DFT results

formula	space group	system	method	remark	result
Cu2O	Pn-3m	+1.6% biaxial strain in the (110) plane	PET-MAD-S 1.6 (machine-learned potential)	-	energy relative to the unstrained cell 0.966 meV/atom; mean in-plane stress, positive in tension 0.792 GPa
orthorhombic ZrGe2	Cmcm, no. 63	under uniaxial strain of +1.2% in the [100] direction	MACE-MPA-0 (machine-learned potential)	-	energy relative to the unstrained cell 1.541 meV/atom; uniaxial stress, positive in tension 2.233 GPa
TiW	Pm-3m	-1.2% uniaxial strain along [111]	SevenNet-0 (machine-learned potential)	-	energy relative to the unstrained cell 0.874 meV/atom; uniaxial stress, positive in tension -1.492 GPa
orthorhombic SiC	Imm2, no. 44	(001) in-plane biaxial strain of -3%	PET-OMat-S (machine-learned potential)	-	energy relative to the unstrained cell 24.80 meV/atom; mean in-plane stress, positive in tension -12.21 GPa
trigonal ZnS	P3m1, no. 156	(0001) in-plane biaxial strain of -2.4%	DFT-r2SCAN	-	energy relative to the unstrained cell 11.99 meV/atom; mean in-plane stress, positive in tension -4.120 GPa
Si4GeC3	P-43m	-0.5% uniaxial strain along [111]	SevenNet-l3i5 (machine-learned potential)	-	energy relative to the unstrained cell 0.229 meV/atom; uniaxial stress, positive in tension -1.111 GPa
MnFeNi2	Pmmm	+2% biaxial strain in the (001) plane, other dimensions held	MEAM (force field)	-	energy relative to the unstrained cell 11.00 meV/atom; mean in-plane stress, positive in tension 7.213 GPa
tetragonal KLaTi2O6	P4/mmm, no. 123	under uniaxial strain of -3% in the [100] direction	DFT (LDA)	-	energy relative to the unstrained cell 11.14 meV/atom; uniaxial stress, positive in tension -10.33 GPa
rutile-type SiO2	-	[001]–[100] shear strain: +1.2%	CHGNet 0.3.0 (machine-learned potential)	-	energy relative to the unstrained cell 0.712 meV/atom; shear stress 2.295 GPa
monoclinic Ti4CN3	C2/m, no. 12	(010) in-plane biaxial strain of -2%	GFN1-xTB (tight binding)	-	energy relative to the unstrained cell 9.858 meV/atom; mean in-plane stress, positive in tension -8.808 GPa
monoclinic ordered GeS0.5Te0.5	Pm, no. 6	(001) in-plane biaxial strain of +1.6%	DFT-PBE	-	energy relative to the unstrained cell 2.850 meV/atom; mean in-plane stress, positive in tension 1.217 GPa
monoclinic ordered Sn0.25Si0.75O2	C2, no. 5	(001)-plane biaxial strain: -3.6%, cell clamped out of plane	rigid-ion Morse (force field)	-	energy relative to the unstrained cell 4.649 meV/atom; mean in-plane stress, positive in tension -1.547 GPa
tetragonal In3SbP2	I-4m2, no. 119	(110) in-plane biaxial strain of -1.5%	WC	-	energy relative to the unstrained cell 2.851 meV/atom; mean in-plane stress, positive in tension -1.130 GPa
cubic MgO	Fm-3m, no. 225	(111) in-plane biaxial strain of +2.4%	PET-OMAD-S (machine-learned potential)	-	energy relative to the unstrained cell 12.58 meV/atom; mean in-plane stress, positive in tension 8.458 GPa
rhombohedral Al7Te10	R32, no. 155	(10-10) in-plane biaxial strain of -0.5%	DFT-PBEsol	-	energy relative to the unstrained cell 0.280 meV/atom; mean in-plane stress, positive in tension -0.252 GPa
tetragonal Ti3TaNb4Ru8	P4mm, no. 99	(100) in-plane biaxial strain of +1%	DFT-r2SCAN	doubtful	energy relative to the unstrained cell 3.736 meV/atom